Simulation summary

r2SCAN predicts that Ba2Mg15In2 [R-3m] has a bare intraband plasma frequency ħω_p of 2.98 eV, a minimum unscreened plasma energy over polarizations of 2.77 eV, a lowest plasmon frequency of 10.17 eV, a Q_LSP (−ε′/ε″) at 633 nm of 1.1, a solar absorptance α_s (opaque) of 25 % and a daylight transmittance of a 10 nm film of 20 %.

r2SCAN predicts that Rh3Ti5 [P4/mmm, no. 123] has a bare intraband plasma frequency ħω_p of 3.41 eV, a minimum unscreened plasma energy over polarizations of 1.75 eV, a lowest plasmon frequency of 10.19 eV, a solar absorptance α_s (opaque) of 41 %, a daylight transmittance of a 10 nm film of 19 % and a hyperbolic bandwidth of 0.00 eV.

r2SCAN gives SrCuIn2 [Cmcm] a bare intraband plasma frequency ħω_p of 4.53 eV, a minimum unscreened plasma energy over polarizations of 4.13 eV, a lowest plasmon frequency of 11.02 eV, a solar absorptance α_s (opaque) of 40 %, a daylight transmittance of a 10 nm film of 22 % and a hyperbolic bandwidth of 0.00 eV.

r2SCAN gives AlZn5Zr6 [Immm, no. 71] a bare intraband plasma frequency ħω_p of 2.88 eV, a minimum unscreened plasma energy over polarizations of 2.81 eV, a lowest plasmon frequency of 15.29 eV, a solar absorptance α_s (opaque) of 45 %, a daylight transmittance of a 10 nm film of 16 % and a hyperbolic bandwidth of 0.00 eV.

r2SCAN gives In2AuPd2 [P4/mbm, no. 127] a bare intraband plasma frequency ħω_p of 5.92 eV, a minimum unscreened plasma energy over polarizations of 5.77 eV, a lowest plasmon frequency of 10.67 eV, a Q_LSP (−ε′/ε″) at 633 nm of 0.26, a solar absorptance α_s (opaque) of 34 % and a daylight transmittance of a 10 nm film of 26 %.

r2SCAN gives ReTb2C2 [Pnma, no. 62] a bare intraband plasma frequency ħω_p of 2.50 eV, a minimum unscreened plasma energy over polarizations of 2.17 eV, a lowest plasmon frequency of 17.07 eV, a solar absorptance α_s (opaque) of 54 %, a daylight transmittance of a 10 nm film of 33 % and a hyperbolic bandwidth of 0.00 eV.

r2SCAN gives Sn2Pr [Cmmm, no. 65] a bare intraband plasma frequency ħω_p of 4.38 eV, a minimum unscreened plasma energy over polarizations of 3.57 eV, a lowest plasmon frequency of 13.51 eV, a Q_LSP (−ε′/ε″) at 633 nm of 0.19, a solar absorptance α_s (opaque) of 40 % and a daylight transmittance of a 10 nm film of 26 %.

r2SCAN gives In3Sr2 [Fdd2, no. 43] a bare intraband plasma frequency ħω_p of 2.75 eV, a minimum unscreened plasma energy over polarizations of 2.33 eV, a lowest plasmon frequency of 10.62 eV, a Q_LSP (−ε′/ε″) at 633 nm of 0.48, a solar absorptance α_s (opaque) of 39 % and a daylight transmittance of a 10 nm film of 30 %.

r2SCAN predicts that Ga3CuNi5 [P6_3/mcm, no. 193] has a bare intraband plasma frequency ħω_p of 4.34 eV, a minimum unscreened plasma energy over polarizations of 4.10 eV, a lowest plasmon frequency of 14.89 eV, a Q_LSP (−ε′/ε″) at 633 nm of 0.53, a solar absorptance α_s (opaque) of 39 % and a daylight transmittance of a 10 nm film of 40 %.

r2SCAN gives ZnPt2TiCa [I-4m2, no. 119] a bare intraband plasma frequency ħω_p of 3.15 eV, a minimum unscreened plasma energy over polarizations of 2.90 eV, a lowest plasmon frequency of 10.93 eV, a solar absorptance α_s (opaque) of 49 %, a daylight transmittance of a 10 nm film of 30 % and a hyperbolic bandwidth of 0.00 eV.

r2SCAN predicts that ZrIrSn [P-62m] has a bare intraband plasma frequency ħω_p of 2.82 eV, a minimum unscreened plasma energy over polarizations of 0.81 eV, a lowest plasmon frequency of 17.27 eV, a solar absorptance α_s (opaque) of 49 %, a daylight transmittance of a 10 nm film of 19 % and a hyperbolic bandwidth of 0.45 eV.

r2SCAN gives ZrScCS [P-3m1, no. 164] a bare intraband plasma frequency ħω_p of 2.83 eV, a minimum unscreened plasma energy over polarizations of 0.71 eV, a lowest plasmon frequency of 19.79 eV, a solar absorptance α_s (opaque) of 56 %, a daylight transmittance of a 10 nm film of 40 % and a hyperbolic bandwidth of 0.59 eV.

r2SCAN gives YNbNi [Pmmn] a bare intraband plasma frequency ħω_p of 3.19 eV, a minimum unscreened plasma energy over polarizations of 1.69 eV, a lowest plasmon frequency of 14.15 eV, a Q_LSP (−ε′/ε″) at 633 nm of 0.23, a solar absorptance α_s (opaque) of 38 % and a daylight transmittance of a 10 nm film of 22 %.

r2SCAN predicts that CoTbSi [P4/nmm, no. 129] has a bare intraband plasma frequency ħω_p of 2.36 eV, a lowest plasmon frequency of 16.37 eV, a solar absorptance α_s (opaque) of 50 %, a daylight transmittance of a 10 nm film of 30 % and a mean interband ε″ (800–2500 nm) of 29.

r2SCAN+rVV10 gives C8H24Br3N4O4Pd [C2] a bare intraband plasma frequency ħω_p of 1.97 eV, a minimum unscreened plasma energy over polarizations of 0.01 eV, a lowest plasmon frequency of 1.97 eV, an interband transition threshold of 6.10 eV, an optical transparency window width ΔE above the plasmon of 4.14 eV and a solar absorptance α_s (opaque) of 77 %.

r2SCAN gives Co9FeTa2 [P4/mmm, no. 123] a bare intraband plasma frequency ħω_p of 3.41 eV, a minimum unscreened plasma energy over polarizations of 2.77 eV, a lowest plasmon frequency of 16.47 eV, a solar absorptance α_s (opaque) of 38 %, a daylight transmittance of a 10 nm film of 12 % and a hyperbolic bandwidth of 0.00 eV.

r2SCAN gives Ga4HfSc [Immm, no. 71] a bare intraband plasma frequency ħω_p of 4.68 eV, a minimum unscreened plasma energy over polarizations of 3.51 eV, a lowest plasmon frequency of 15.66 eV, a solar absorptance α_s (opaque) of 42 %, a daylight transmittance of a 10 nm film of 21 % and a hyperbolic bandwidth of 0.00 eV.

r2SCAN gives Mg2Sb [P4/nmm, no. 129] a bare intraband plasma frequency ħω_p of 5.34 eV, a minimum unscreened plasma energy over polarizations of 3.85 eV, a lowest plasmon frequency of 13.26 eV, a solar absorptance α_s (opaque) of 46 %, a daylight transmittance of a 10 nm film of 33 % and a hyperbolic bandwidth of 0.00 eV.

r2SCAN predicts that Ga3Ir2Ca [Cmcm, no. 63] has a bare intraband plasma frequency ħω_p of 3.76 eV, a minimum unscreened plasma energy over polarizations of 3.53 eV, a lowest plasmon frequency of 14.39 eV, a Q_LSP (−ε′/ε″) at 633 nm of 0.49, a solar absorptance α_s (opaque) of 41 % and a daylight transmittance of a 10 nm film of 37 %.

r2SCAN gives Ga2CaGe [Pnma, no. 62] a bare intraband plasma frequency ħω_p of 2.94 eV, a minimum unscreened plasma energy over polarizations of 1.57 eV, a lowest plasmon frequency of 13.58 eV, a solar absorptance α_s (opaque) of 39 %, a daylight transmittance of a 10 nm film of 16 % and a hyperbolic bandwidth of 0.00 eV.

r2SCAN predicts that WCo3 [I4/mmm] has a bare intraband plasma frequency ħω_p of 4.53 eV, a minimum unscreened plasma energy over polarizations of 4.36 eV, a lowest plasmon frequency of 17.60 eV, a solar absorptance α_s (opaque) of 38 %, a daylight transmittance of a 10 nm film of 12 % and a hyperbolic bandwidth of 0.00 eV.

r2SCAN gives Ir3LaSi2 [Imma, no. 74] a bare intraband plasma frequency ħω_p of 3.38 eV, a minimum unscreened plasma energy over polarizations of 2.44 eV, a lowest plasmon frequency of 16.56 eV, a solar absorptance α_s (opaque) of 48 %, a daylight transmittance of a 10 nm film of 23 % and a hyperbolic bandwidth of 0.21 eV.

r2SCAN gives SrRhPdP2 [I-4m2] a bare intraband plasma frequency ħω_p of 3.62 eV, a minimum unscreened plasma energy over polarizations of 2.87 eV, a lowest plasmon frequency of 15.82 eV, a Q_LSP (−ε′/ε″) at 633 nm of 0.07, a solar absorptance α_s (opaque) of 49 % and a daylight transmittance of a 10 nm film of 40 %.

r2SCAN gives Ga4Rh4La3 [I-43m, no. 217] a bare intraband plasma frequency ħω_p of 3.11 eV, a lowest plasmon frequency of 12.66 eV, a solar absorptance α_s (opaque) of 46 %, a daylight transmittance of a 10 nm film of 26 % and a mean interband ε″ (800–2500 nm) of 31.

r2SCAN predicts that Y2ScZn3 [P4/mmm] has a bare intraband plasma frequency ħω_p of 4.03 eV, a minimum unscreened plasma energy over polarizations of 3.47 eV, a lowest plasmon frequency of 12.91 eV, a solar absorptance α_s (opaque) of 48 %, a daylight transmittance of a 10 nm film of 26 % and a hyperbolic bandwidth of 0.00 eV.

r2SCAN predicts that V3CAs [Cmcm] has a bare intraband plasma frequency ħω_p of 3.48 eV, a minimum unscreened plasma energy over polarizations of 3.02 eV, a Q_LSP (−ε′/ε″) at 633 nm of 0.12, a solar absorptance α_s (opaque) of 41 %, a daylight transmittance of a 10 nm film of 22 % and a mean interband ε″ (800–2500 nm) of 44.

r2SCAN+rVV10 predicts that Bi4As3 [R-3m, no. 166] has a bare intraband plasma frequency ħω_p of 7.21 eV, a minimum unscreened plasma energy over polarizations of 6.81 eV, a lowest plasmon frequency of 15.42 eV, a Q_LSP (−ε′/ε″) at 633 nm of 1.7, a solar absorptance α_s (opaque) of 14 % and a daylight transmittance of a 10 nm film of 14 %.

r2SCAN predicts that Sc3NiPt2 [P4/mmm] has a bare intraband plasma frequency ħω_p of 6.73 eV, a minimum unscreened plasma energy over polarizations of 6.52 eV, a lowest plasmon frequency of 12.35 eV, a Q_LSP (−ε′/ε″) at 633 nm of 0.71, a solar absorptance α_s (opaque) of 37 % and a daylight transmittance of a 10 nm film of 53 %.

r2SCAN gives Ga3ZnLa4 [I4/mmm, no. 139] a bare intraband plasma frequency ħω_p of 2.91 eV, a minimum unscreened plasma energy over polarizations of 2.84 eV, a lowest plasmon frequency of 12.34 eV, a Q_LSP (−ε′/ε″) at 633 nm of 0.07, a solar absorptance α_s (opaque) of 39 % and a daylight transmittance of a 10 nm film of 18 %.

r2SCAN gives ScPtAl4Ge2 [R-3m] a bare intraband plasma frequency ħω_p of 3.86 eV, a minimum unscreened plasma energy over polarizations of 2.68 eV, a lowest plasmon frequency of 16.77 eV, a solar absorptance α_s (opaque) of 48 %, a daylight transmittance of a 10 nm film of 17 % and a hyperbolic bandwidth of 0.00 eV.

r2SCAN gives Ga4Pt3RhCa2 [P-4m2, no. 115] a bare intraband plasma frequency ħω_p of 4.37 eV, a minimum unscreened plasma energy over polarizations of 3.80 eV, a lowest plasmon frequency of 13.50 eV, a Q_LSP (−ε′/ε″) at 633 nm of 0.48, a solar absorptance α_s (opaque) of 35 % and a daylight transmittance of a 10 nm film of 27 %.

r2SCAN predicts that SnPd5Si [P4/mmm, no. 123] has a bare intraband plasma frequency ħω_p of 3.57 eV, a minimum unscreened plasma energy over polarizations of 3.49 eV, a Q_LSP (−ε′/ε″) at 633 nm of 0.38, a solar absorptance α_s (opaque) of 35 %, a daylight transmittance of a 10 nm film of 22 % and a hyperbolic bandwidth of 0.00 eV.